Calculations on Hf2Cu2Ga3 in Cmcm with DFT (r2SCAN) yield a ρ_calc of 10.31 g cm⁻³, a formation energy ΔEcp relative to the most competing phases of 21 meV per atom, a cohesive energy (E_coh) of 4.56 eV atom⁻¹ and a Fermi-level density of states of 0.22 per eV per atom.
Calculations on YZnPO in R-3m with DFT (r2SCAN) yield an average volume per atom of 16.4 Å³ per atom.
Calculations on indium digermanate(100) in Fd-3m with DFT (r2SCAN) yield a surface formation energy of 1.55 J/m².
With r2SCAN+rVV10, we obtain for a Cl interstitial defect in Sc3Sb2Te in Immm a binding energy of a single interstitial Cl atom of -0.73 eV, a volume change on inserting one Cl atom of 31.5 Å³ and a change in total magnetic moment of the cell on adding one Cl atom of 0.00 μ_B.
Calculations on Ge5As2Te8 in P-3m1 with r2SCAN+D4 yield a sliding energy barrier of 2.29 meV Å⁻².
With r2SCAN+U, we obtain for Bi28Mo2O47 in P1 a net spin moment of 0.00 Bohr magnetons per atom.
With DFT (r2SCAN), we obtain for D03 LaMg3 an E_form of -0.15 eV atom⁻¹. Experiment gives LaMg3 (Fm-3m) a formation enthalpy of -0.139 eV/atom.
With DFT (r2SCAN), we obtain for rock-salt zirconium mononitride in Fm-3m (remark: metallic, and in good metals electrons carry most of the heat) an electronic thermal conductivity from the Wiedemann–Franz law at room temperature of 51.00 W/(m·K), a Debye sound velocity of 5.13 km/s, a maximum speed of sound in any direction of 8.75 km/s, a speed of the slowest acoustic mode in its slowest direction of 4.16 km/s, an acoustic impedance Z (polycrystal) of 58.6 MRayl and a κ_min (Cahill, 300 K) of 1.39 W/(m·K).
Calculations on Zn2Mn2Nb2O9 in P-3c1 with DFT (r2SCAN) yield a weighted surface energy of the Wulff shape of 0.85 J/m², a fraction of the Wulff shape covered by the predominant {hkl} family of 37 %, a flatness of the equilibrium crystal shape of 1.31, an elongation of the Wulff shape of 1, a sphericity (Wulff construction) of 0.89 and an E_f of a 5 nm nanoparticle of -2.229 eV atom⁻¹.
Calculations on Zn2Sn2Sb3P in C2 with hybrid DFT (HSE06) yield an E_form of -0.14 eV atom⁻¹.
With the study of a defect in HSE06 (with r2SCAN's lattice and size correction), we obtain for a Cu interstitial defect in Bi2O2(SO4) in C2/c a donor ionisation energy EC − ED calculated with HSE06 of 0.96 eV, a defect acceptor charge transition level (CTL) relative to EV from the HSE06 hybrid functional of 3.11 eV and a deepest defect transition level measured from the nearer of the VBM and CBM (HSE06) of 1.39 eV.
With DFT-LDA, we obtain for ScTi3N4 in Cmmm an E_form of -2.18 eV atom⁻¹.
Calculations on Mg4Cd11ZnTe16(110) in I-42m with DFT (r2SCAN) yield a surface formation energy of 0.30 J/m².
Calculations on a Pd atom occupying an In lattice site in In2SnTe in I-42d with r2SCAN+rVV10, against HSE06's band edges yield an acceptor ionization energy of 0.17 eV and an ionization energy of the deepest defect level, measured from the nearer band edge of 0.17 eV.
With r2SCAN+rVV10, we obtain for Na3Ca3AlSb4(10-10) in P63mc a surface formation energy of 0.51 J/m².
With DFT (r2SCAN), we obtain for a neutral missing N atom in YSc2N3 in P-3m1 (N-rich) a formation enthalpy of 2.86 eV.